Computed values

Formula; Symmetry; Method; Remark; Formation enthalpy [eV/atom]; expt.
GaTi7N2; Fm-3m; hybrid DFT (HSE06); -; -0.92; -
PtRuBaO6; P-31c; DFT (r2SCAN); -; -1.44; -
ZrCrP; Pnma; DFT (PBEsol); -; -1.01; -
Al2STe2; Imm2; DFT (r2SCAN); -; -0.76; -
Cd2PbSeTe2; P3m1; PET-OMAD-S (machine-learned potential); -; -0.34; -
SnPbSe2; Amm2; PET-MAD-S 1.6 (machine-learned potential); doubtful: it includes the strain energy of another functional's geometry; -0.54; -
Al2PdCaGe; I4mm; optB88-vdW; -; -0.72; -
ordered W0.5Mo0.5S2; P-6m2; DFT (LDA); -; -1.08; -
chalcopyrite TlCuTe2; -; DFT (PBEsol); -; -0.08; TlCuTe2 (phase not stated): formation enthalpy = -72.6 kJ/mol (298 K, EMF)
TcCsCl6; R-3m; PET-MAD-S 1.6 (machine-learned potential); -; -1.16; -
Al2MgTe4; Ama2; DFT (r2SCAN); -; -0.68; -
Ga2ZnSiO6; P-6m2; DFT (LDA); doubtful: it includes the strain energy of another functional's geometry; -2.10; -
PtSnHfS6; P-31c; optB88-vdW; doubtful: it includes the strain energy of another functional's geometry; -1.01; -
Ru2N; I41/amd; optB88-vdW; doubtful: it includes the strain energy of another functional's geometry; 0.37; -
Pd2ZrMg; I-4m2; DFT (PBEsol); -; -0.64; -
Ni6NbTi5; Immm; BEEF-vdW; -; -0.35; -